DFT results

211 MAX phase AlCTi2; r2SCAN meta-GGA; integrated solar absorptance A_sol of an optically flat surface 49 %; plasmonic figure of merit −ε′/ε″ at 450 nm 0.00; R(450 nm) 48 %; polarization contrast in reflectance at 450 nm 1 points